Calculated properties

Formula & Symmetry & Functional & Result \\
\hline
La$_{2}$NiAu$_{3}$ & Pmm2, No. 25 & r2SCAN & ε′(633 nm) -3.5; imaginary relative permittivity (2nk) at 633 nm 13 \\
Sc2AgAu2Zn3 & P-4m2 & r2SCAN & ΔH$_{f}$ -0.47 eV/atom \\
La$_{3}$Au$_{2}$Sn$_{2}$ & C2/m, No. 12 & r2SCAN & reflectance at a wavelength of 450 nm 41 %; reflectance at a wavelength of 550 nm 45 %; reflectance at a wavelength of 633 nm 48 %; reflectance at a wavelength of 650 nm 49 % \\
Sc$_{6}$Sb$_{5}$As & C2/m, No. 12 & r2SCAN & colour parameter L* 72; redness (a*) 2; CIELAB yellow-blue coordinate b* -1; chroma (C*$_{ab}$) 2 \\
CuSb$_{2}$F$_{8}$ & C2/m, No. 12 & HSE06 & computed smallest direct band-gap energy E$_{g}$,dir 3.59 eV; computed SOC-corrected band gap 3.54 eV \\
Sc3RhInGa2Ge2 & Amm2 & r2SCAN & ε$_{2}$^inter(3 eV) 18; ε$_{2}$^inter(5 eV) 9.5 \\
KCePdSe$_{3}$ & P2$_{1}$/m, No. 11 & r2SCAN+rVV10 & mean atomic volume 27.9 Å3/atom \\
Pd$_{2}$Al$_{13}$ & P-1, No. 2 & r2SCAN & reflectance at a wavelength of 450 nm 77 %; reflectance at a wavelength of 550 nm 77 %; reflectance at a wavelength of 633 nm 79 %; reflectance at a wavelength of 650 nm 80 % \\
CeTcIrSi$_{2}$ & I-4m2, No. 119 & r2SCAN & Tc-site V$_{zz}$ 5.46 ×10²¹ V/m²; (V$_{xx}$ − V$_{yy}$)/V$_{zz}$ at the Tc site 0.00; magnitude of the Tc quadrupole coupling constant 17.0 MHz; highest nuclear quadrupole resonance frequency of technetium 2.84 MHz; Si-site V$_{zz}$ 2.29 ×10²¹ V/m²; (V$_{xx}$ − V$_{yy}$)/V$_{zz}$ at the Si site 0.88 \\
La$_{4}$RhPtTe$_{2}$ & P2/m, No. 10 & r2SCAN+rVV10 & elastic constant C$_{11}$ 98.0 GPa; elastic constant C$_{12}$ 41.8 GPa; elastic constant C$_{13}$ 49.4 GPa; elastic constant C$_{22}$ 98.0 GPa; elastic constant C$_{23}$ 49.4 GPa; elastic constant C$_{33}$ 108 GPa \\
IrTlPbH$_{6}$ & P3m1, No. 156 & r2SCAN & electron mass m* in the basal (ab) plane 0.79 m₀; m$_{e}$* along c 1.3 m₀ \\
LaMgPt$_{2}$ & R-3m, No. 166 & r2SCAN & colour parameter L* 77; redness (a*) 7; CIELAB yellow-blue coordinate b* -1; chroma (C*$_{ab}$) 7 \\